Crystal	Symmetry	Case	Theory	Result
scandium titanium aluminum carbide (Sc2TiAlC)	P4/mmm, no. 123	-	r²SCAN	ρ_0 × λ (∥ c) 18.03 10⁻¹⁶ Ω m²
zirconium nickel silicide (ZrNi2Si2)	I4/mmm, no. 139	[001] axis strained uniaxially by +0.75%	GGA-PBEsol	ρ_0 × λ (∥ c) 7.265 10⁻¹⁶ Ω m²; strain-induced change in total energy 0.459 meV atom⁻¹; uniaxial normal stress (compression negative) 1.322 GPa
intermetallic Zn2Ga2Sn	P-3m1, no. 164	-	r²SCAN	ρ_0 × λ (∥ c) 5.653 10⁻¹⁶ Ω m²
lutetium platinum germanide (LuPtGe3)	I4mm, no. 107	-	r²SCAN	ρ_0 × λ (∥ c) 38.23 10⁻¹⁶ Ω m²
Li4CuSi	P4/mmm	-	r²SCAN	ρ_0 × λ (∥ c) 70.54 10⁻¹⁶ Ω m²
intermetallic Sr2Au	I4/mmm, no. 139	-	r²SCAN	ρ_0 × λ (∥ c) 16.76 10⁻¹⁶ Ω m²
intermetallic ZrTiAu	I4mm, no. 107	-	r²SCAN	ρ_0 × λ (∥ c) 26.19 10⁻¹⁶ Ω m²
intermetallic TaAu3Zn2	P4/mmm, no. 123	lattice parameters set to TaCu3Zn2 values	r²SCAN	ρ_0 × λ (∥ c) 17.38 10⁻¹⁶ Ω m²
intermetallic Hf2V3Cu	R-3m, no. 166	-	r²SCAN	ρ_0 × λ (∥ c) 11.66 10⁻¹⁶ Ω m²
hexagonal close-packed Rh	-	under 8 GPa pressure	r2SCAN+rVV10	ρ_0 × λ (∥ c) 2.639 10⁻¹⁶ Ω m²
intermetallic ZnPtPd2	P4/mmm, no. 123	-	r²SCAN	ρ_0 × λ (∥ c) 6.301 10⁻¹⁶ Ω m²
intermetallic Mg4CuAg	P4/mmm, no. 123	-	r²SCAN	ρ_0 × λ (∥ c) 12.14 10⁻¹⁶ Ω m²
Hf2Au3Rh	P4mm	-	GGA-PBEsol	ρ_0 × λ (∥ c) 52.68 10⁻¹⁶ Ω m²
CaAgCu	P4/nmm	-	GGA-PBEsol	ρ_0 × λ (∥ c) 32.46 10⁻¹⁶ Ω m²
zirconium carbide (Zr3C2)	R-3m, no. 166	lattice parameters set to Ta3C2 values	GGA-PBEsol	ρ_0 × λ (∥ c) 14.19 10⁻¹⁶ Ω m²
MoNi4	I4/m	-	GGA-PBEsol	ρ_0 × λ (∥ c) 8.627 10⁻¹⁶ Ω m²
intermetallic Zr2Hf3Ir	R-3m, no. 166	lattice parameters set to Zr2Ti3Ir values	GGA-PBEsol	ρ_0 × λ (∥ c) 11.80 10⁻¹⁶ Ω m²
hafnium palladium nickel germanide (HfPdNi2Ge2)	P4mm, no. 99	biaxial ε_∥ = +3%, (001) plane	r²SCAN	ρ_0 × λ (∥ c) 12.06 10⁻¹⁶ Ω m²; strain-induced change in total energy 9.367 meV atom⁻¹; average in-plane normal stress (+ tensile, − compressive) 3.327 GPa
calcium rhodium nickel germanide (Ca2RhNiGe2)	P-4m2, no. 115	-	r²SCAN	ρ_0 × λ (∥ c) 21.91 10⁻¹⁶ Ω m²
intermetallic ZrZn2	P6_3/mmc, no. 194	-	GGA-PBEsol	ρ_0 × λ (∥ c) 29.11 10⁻¹⁶ Ω m²
CaCuRuGe2	I-4m2	-	r²SCAN	ρ_0 × λ (∥ c) 22.12 10⁻¹⁶ Ω m²
intermetallic SrGa2	I4_1/amd, no. 141	-	r²SCAN	ρ_0 × λ (∥ c) 32.22 10⁻¹⁶ Ω m²
nickel silicide (NiSi2)	I4/mcm, no. 140	-	GGA-PBEsol	ρ_0 × λ (∥ c) 16.06 10⁻¹⁶ Ω m²
intermetallic AlYPd2	P4/mmm, no. 123	-	GGA-PBEsol	ρ_0 × λ (∥ c) 9.621 10⁻¹⁶ Ω m²; Poisson's ratio ν_H in the Hill approximation 0.351; aggregate compressional wave velocity V_P 4.671 km/s; S-wave velocity of the polycrystalline material 2.236 km/s; Debye temperature Θ_D from the average sound velocity 290.4 K